Simulation summary

r2SCAN+U+rVV10 predicts that Rb2NaCrBr6 [Fm-3m, #225] has an energy above hull of 18 meV/atom and a density of 3.98 g/cm³.